Calculated properties

Compound, Symmetry, Case, Method, Remark, Result
Pca2₁ HfO2 with Mg on 3.12% and W on 3.12% of the cation sites, -, "stress-free, one quasi-random Hf30MgWO64 cell, uniform polarization reversal with the polar and spacer layers swapping roles", r2SCAN+rVV10, not checked against measurements, "switching barrier 70.7 meV per formula unit; energy of the reversed state relative to the start, with the dopants left in place -1.1 meV per formula unit; spontaneous polarization (half the charge switched along c) 53.4 μC/cm²"
gaseous AlS, -, name: aluminium monosulfide, binary-encounter-Bethe (BEB) theory on G0W0 levels//ωB97X-D3(BJ), not checked against measurements, total electron-impact ionization cross section at 10 eV 0.300 Å²; total electron-impact ionization cross section at 12 eV 1.46 Å²; total electron-impact ionization cross section at 15 eV 3.23 Å²; total electron-impact ionization cross section at 20 eV 5.33 Å²; total electron-impact ionization cross section at 30 eV 7.54 Å²; total electron-impact ionization cross section at 50 eV 8.44 Å²
In on Al's site near the interface of Al2O3 on As-terminated In0.5Ga0.5As(001), -, "0.2 Å into the amorphous Al2O3 from interface 1, the upper As-terminated (001) face of In0.5Ga0.5As against Al2O3, at a site bonded to 1 As + 4 O", HISS, one site in one model; shallow levels aren't counted; includes a wider rearrangement of the stack, stable charge with the Fermi level at the VBM of In0.5Ga0.5As 0.00 e; stable charge with the Fermi level at the CBM of In0.5Ga0.5As -2 e
zinc blende Ge0.5Si0.5, "F-43m, cubic", Pt atom occupying a Ge lattice site, DD-RSH-CAM, "unreliable, as a larger cell changes the relaxation energy greatly", relaxation energy (hole capture at charge -1) 0.17 eV
single Co interstitial in a-C:H with 36% H content, -, "charge -1, Fermi level at mid-gap, mean over cells' lowest sites", r2SCAN, not checked against measurements; the glass is a bond-switching model; charge or spin leaves the guest in some cells; the glass settled further in some cells, solution energy (against bulk Co) 2.26 eV; solution energy (against a free Co atom) -2.36 eV
initially clean rutile GeO2(110) with 3.7 O atoms per nm² each replaced by 2 Cl atoms, -, "removal of one surface atom as GeCl4(g), 1.07 nm² cell", r2SCAN+rVV10, not checked against measurements; an upper bound; sensitive to the slab's thickness, "removal energy (at the easiest site found, with any ligands taken from the surface) 1.86 eV"
Re atom occupying an Ti site in amorphous TiB2, -, mean over sites, r2SCAN, not checked against measurements; a learned potential made the glass, substitution energy (against bulk Re and bulk Ti) 1.33 eV
fluorinated monoclinic HfO2(-111) with a surface F density of 18.3 × 10¹⁴ cm⁻², -, "N atom (bonded to 2 C and Ta, and to Hf of the surface; N-C 1.49 Å, N-Ta 2.08 Å, N-surface Hf 2.36 Å) of intact adsorbed Ta(NMe2)5, coverage 0.76 per nm²", r2SCAN ΔSCF on r2SCAN+rVV10 geometries, "not checked against measurements; the surface is metastable, as it has a lower form; a bond of the surface opens", "core-level N 1s binding-energy shift (relative to N bonded to 2 C and Ta in gaseous Ta(NMe2)5, a mean over 5 such atoms) 3.46 eV; initial-state part of the N 1s shift (relative to N bonded to 2 C and Ta in gaseous Ta(NMe2)5, a mean over 5 such atoms) 4.33 eV; final-state (screening) part of the N 1s shift (relative to N bonded to 2 C and Ta in gaseous Ta(NMe2)5, a mean over 5 such atoms) -0.87 eV"
boron nitride, "F-43m, cubic", "pair made of a C atom occupying a B lattice site and a Si atom occupying a B lattice site, in its lowest form at each charge", DD-r2SCAN, the pair may not be bound; not checked against measurements, "relaxation volume (charge +2, Fermi level at the valence band top) 5.9 Å³; relaxation volume (charge +2, Fermi level at the conduction band bottom) 7.1 Å³; slope of the formation energy with tensile biaxial strain in the (001) plane (charge +2, Fermi level at the valence band top, minimum over orientations) -246 meV/%; slope of the formation energy with tensile biaxial strain in the (001) plane (charge +2, Fermi level at the valence band top, maximum over orientations) -230 meV/%; slope of the formation energy with tensile strain under uniaxial stress along [110] (charge +2, Fermi level at the valence band top, minimum over orientations) -127 meV/%; slope of the formation energy with tensile strain under uniaxial stress along [110] (charge +2, Fermi level at the valence band top, maximum over orientations) -113 meV/%"
initially unpassivated niobium (110) surface with iodine adsorbed to an areal density of 3.3 atoms/nm², -, "reaction 1/2 I2(g) → I(surface), 0.92 nm² cell", rev-vdW-DF2//r2SCAN+rVV10, r2SCAN+rVV10 missed its lab check, mean reaction energy (from zero up to this coverage) -2.92 eV; mean reaction energy (from 1.1 per nm² up to this coverage) -2.91 eV
the gas-phase ion-pair formation e⁻ + ZrF3(NMe2) → ZrF3⁻ + NMe2⁺ (rearranged) + e⁻, -, -, r2SCAN-D4//ωB97X-D3(BJ), not checked against measurements, thermochemical threshold energy at 0 K 8.84 eV
4H-SiC, P63mc, "interstitial Ru, net spin 1 μB at charge +1 and 0 μB at charge 0, in a metastable form at charge 0", r2SCAN, one charge is never the lowest (negative U), mass-weighted displacement ΔQ between the charge states (+1/0) 3.79 amu^½ Å; largest displacement of an atom between the charge states (+1/0) 0.33 Å